Crystal, Symmetry, System, Theory, Result, experiment
MgPdH, P213, -, r²SCAN, formation enthalpy -0.4 eV atom⁻¹, -
InGa2Se3, Cm, -, "r²SCAN+rVV10, averaged at 300 K", average hole effective mass 0.36 m_e, -
K4HgAs2, R-3m, -, HSE, theoretical smallest direct gap 1.49 eV, -
Sc3As2S, Immm, -, r²SCAN, magnetic moment per atom 0.0 μB/atom, -
Bi2Po3, P-3m1, -, HSE, theoretical smallest direct gap 0.22 eV, -
Ca2AgTa3O10, I-4m2, -, r²SCAN, electron density-of-states effective mass 0.90 m_e; minimum directional electron effective mass 0.30 m_e; splitting between the lowest and next conduction bands at the conduction band minimum 0.28 eV; valence-band DOS effective mass 9.03 m_e; m_h* along the lightest direction 4.12 m_e; vertical energy spacing from the valence band edge to the next band below 0.00 eV, -
NaBeSnF7, P2_1/c, -, "r²SCAN, of the electrons alone, at long wavelengths", optical birefringence 0.009; refractive index 1.315, -
HfOCl2, P2_1/m, -, r²SCAN+rVV10, mass density 5.85 g/cm3; cohesive energy E_c 5.79 eV atom⁻¹, -
Sr2FeH6, Fm-3m, -, r²SCAN+rVV10, mass density 3.94 g/cm3; energy above the convex hull of competing phases -141 meV per atom; cohesive energy E_c 3.14 eV atom⁻¹, -
MgCu2-type BaPd2, -, -, r²SCAN, "r2SCAN plasma frequency 1.98 eV; line resistivity at 8 nm linewidth and 300 K (square cross-section, r2SCAN) 103.9 μΩ cm; ρ_ph(77 K) from Ziman's formula with r2SCAN 8.20 μΩ cm; temperature coefficient of the phonon-limited resistivity at room temperature in r2SCAN 0.34 % per K; Drude relaxation time at room temperature (r2SCAN) 33.4 fs; ρ_max/ρ_min over crystal directions in r2SCAN 1", -
CaLuO(BO3), P21/m, -, "HSE06, on the structure from r²SCAN", high-frequency dielectric constant (HSE06) 3.03, -
M-niobium(V) oxide, -, -, HSE, theoretical smallest direct gap 3.29 eV, "Nb2O5 (orthorhombic, Pbam): band gap 3.5 eV"
CsAuO2, Cmcm, -, r²SCAN+rVV10, mass density 6.39 g/cm3; energy above the convex hull of competing phases 23 meV per atom; cohesive energy E_c 3.46 eV atom⁻¹, -
YCuTe2, P63mc, -, r²SCAN, m_e* 0.61 m_e, -
Li5AgAs2, R-3m, -, HSE, volume 17 Å³/atom, -
Li2Tl2SiO4, C2, "gap: G0W0, wavelength: 589, thickness: 500", r²SCAN with independent particles and G0W0's gap, polarization anisotropy of the absorption onset 0.00 eV; linear absorption coefficient at a wavelength of 589 nm 0.00 per μm; high-frequency dielectric constant ε_∞ in the independent-particle approximation 3.70; ν_d 25.6, -